DFT results

formula; symmetry; theory; density of states within about 0.2 eV of the Fermi level [states/eV per atom]
FeB2; Pmmn; PBEsol; 0.304